compound  case  functional  remark  a_iso(²⁷Al) [MHz]  axial part b of the aluminum-27 hyperfine interaction (A∥ = A_iso + 2b) [MHz]
w-aluminium nitride  cadmium dopant on an aluminum site (Cd_Al), charge +1, spin 1, about C1 symmetry, nucleus: Al with 4 N at 1.88 to 1.90 Å, 1.9 Å from the atom with the most spin, mean of 2 alike  PBEsol on HSE06 geometries  the isotropic part lacks core polarization  -6.58  0.41